crystal; space group; expt.; theory; result
ferroelectric LiNbO3; R3c; smallest direct gap 4.0 eV (single crystal, 298 K, direct transition); QSGW; calculated E_g^dir 6.308 eV
monoclinic ordered In0.75Ga0.25As0.25Sb0.75; Pm, monoclinic; -; MACE-MPA-0 (machine-learned potential); min. optical phonon freq. at Γ (imag. as negative) 36.29 1/cm